With r²SCAN, we obtain for N_i in an m-HfO2(010) stack between TiN(001) electrodes with 7.5 O/nm² in excess (in the electrode's outer plane at interface 1, 9.4×10¹³ per cm²) (remark: one site in one model) a length of the N atom's shortest bond, to N of 1.4 Å and a Bader charge of the N atom of -0.97 e.